DFT results

Crystal; Symmetry; Functional; Remark; Energy relative to the Cm order [meV/atom]
ordered Al₀.₅Ga₀.₅As; Pmc2₁, #26; revTPSS; doubtful: it includes the strain energy of another functional's geometry; 0.612